First-principles data

tetragonal Au3BiS4 (I-42m, No. 121) | PBEsol+D3 | density of states within about 0.2 eV of the Fermi energy: 0.627 states/eV per atom